Computed values

| crystal | space group | system | functional | S (p = 10¹⁹ cm⁻³, T = 600 K, constant τ) [μV/K] | hole inertial (conductivity) effective mass at 600 K for p = 10¹⁹ cm⁻³ [mₑ] | N_v*K* (p-type, 10¹⁹ cm⁻³, 600 K) | maximum p-type power factor at 600 K (τ = 10 fs) [μW/(cm K²)] | doping-optimized p-type power factor along the most favorable axis at 600 K for a 10 fs scattering time [μW/(cm K²)] | thermoelectric power factor (PF) anisotropy ratio, best/worst axis, with hole doping optimised for the best axis (T = 600 K) |
|---|---|---|---|---|---|---|---|---|---|
| rhombohedral CuGePS | R3m | temperature: 600, bands: hse06, doping: 19 | Boltzmann transport at a constant relaxation time (r2SCAN's bands fitted to HSE06's, with spin-orbit coupling) | 397 | 0.54 | 2.9 | 24.3 | 30.6 | 2.6 |
| orthorhombic SrCu2GeSe4 | Ama2 | temperature: 600, bands: hse06, doping: 19 | Boltzmann transport at a constant relaxation time (r2SCAN's bands fitted to HSE06's, with spin-orbit coupling) | 457 | 1.05 | 2.2 | 25.8 | 44.6 | 5.7 |
| monoclinic Cu2CdGeTeS3 | Cm | temperature: 600, bands: hse06, doping: 19 | Boltzmann transport at a constant relaxation time (r2SCAN's bands fitted to HSE06's, with spin-orbit coupling) | 450 | 0.77 | 3.2 | 38.5 | 72.6 | 4.3 |
| KSnSb | P63mc | temperature: 600, bands: hse06, doping: 19 | Boltzmann transport at a constant relaxation time (r2SCAN's bands fitted to HSE06's, with spin-orbit coupling) | 279 | 0.36 | 1.3 | 10.1 | 21.4 | 4.8 |
| half-Heusler ScNiSb | F-43m | temperature: 600, bands: hse06, doping: 19 | Boltzmann transport at a constant relaxation time (r2SCAN's bands fitted to HSE06's, with spin-orbit coupling) | 296 | 0.41 | 2.7 | 23.5 | 23.5 | 1.0 |
| CuAlTe2 | I-42d | temperature: 600, bands: hse06, doping: 19 | Boltzmann transport at a constant relaxation time (r2SCAN's bands fitted to HSE06's, with spin-orbit coupling) | 366 | 0.58 | 1.8 | 19.1 | 19.5 | 1.0 |